First-principles data

B3LYP-D4/C-PCM with 12 explicit outer waters run on [CeCl(OH)(H2O)6]²⁺(aq), eight-coordinate dodecahedral, singlet spin state finished: average cerium–chlorine bond length = 2.702 Å, average Ce–OH bond length = 2.083 Å, mean Ce–O(water) bond distance = 2.507 Å, number of H-bonds donated to outer-shell waters = 10, number of hydrogen bonds accepted from outer-sphere water molecules = 3